Computed values

| Crystal | Case | Method | Remark | Formation energy at the electrode's Fermi level (against hcp Ti and hcp Hf) [eV] |
|---|---|---|---|---|
| Ti substituting for Hf in a TiN(001)/monoclinic HfO₂(010)/TiN(001) stack | monoclinic HfO₂ region, 10.6 Å away from the last atomic plane of the electrode at interface 1, bonded to 7×O, 9.4×10¹³ cm⁻² | HSE06 | one site in one model; a hybrid's energy for a metal is a doubtful reference; not checked against measurements | 0.85 |